1. AlInSi2Te6 (I4/mcm, no. 140): hybrid DFT (HSE06) calculated E_g 0.64 eV
2. AlGaAs2O8 (P-1, no. 2): hybrid DFT (HSE06) calculated E_g 4.22 eV
3. SnTiF8 (P21, no. 4): r²SCAN+U+rVV10 calculated E_g 4.67 eV
4. Co2KO4 (Pmmn, no. 59): r²SCAN+U calculated E_g 1.38 eV
5. CdCuLiSiSe4 (I-4, no. 82): hybrid DFT (HSE06) calculated E_g 2.45 eV
6. HfZrO4 (HZO) (C2/m, no. 12): hybrid DFT (HSE06) calculated E_g 6.16 eV
7. Na2CaCu2GeSiSe6 (P1): r²SCAN+rVV10 calculated E_g 1.95 eV
8. WTa3RuIn3Bi8O28 (P1, no. 1): hybrid DFT (HSE06) calculated E_g 1.53 eV